PET-OMAD-S+D3(BJ) (machine-learned potential) predicts that Hg2Cu4Ge2Te3S5 (Pm, No. 6) has an ω_max(Γ) of the simulation cell of 356.0 1/cm and an energy relative to the composition-weighted average of Cu2HgGeS4 and Cu2HgGeTe4 in their Pmn21 forms of 29.77 meV per atom. SevenNet-0 (machine-learned potential) predicts that TiZrThO6 (Cm, No. 8) has an ω_max(Γ) of the simulation cell of 705.1 1/cm and an energy relative to the composition-weighted average of ThTi2O6 and ThZr2O6 in their C2/m forms of 11.82 meV per atom. SevenNet-l3i5 (machine-learned potential) gives V3NbO8 (Pm, No. 6) an ω_max(Γ) of the simulation cell of 758.5 1/cm. SevenNet-0 (machine-learned potential) gives GaAlPtRh2IrMn2 (I212121, No. 24) an ω_max(Γ) of the simulation cell of 261.1 1/cm and an energy relative to the composition-weighted average of Mn2IrRh2PtAl2 and Mn2IrRh2PtGa2 in their P-4m2 forms of -1.352 meV per atom. GGA-PBEsol predicts that AgCu3Pt8 (P-4m2, No. 115) has an ω_max(Γ) of the simulation cell of 296.9 1/cm. PET-OMAD-S (machine-learned potential) predicts that SnHf2N4 (Cmcm, No. 63) has an ω_max(Γ) of the simulation cell of 710.8 1/cm. MACE-MPA-0 (machine-learned potential) predicts that Al2Ti2Ag3Co (C222, No. 21) has an ω_max(Γ) of the simulation cell of 287.7 1/cm. SevenNet-l3i5+D3(BJ) (machine-learned potential) gives Mg4CaSrO6 (C2, No. 5) an ω_max(Γ) of the simulation cell of 567.4 1/cm and an energy relative to the composition-weighted average of SrCa5O6 and SrMg5O6 in their C2/m forms of 39.17 meV per atom.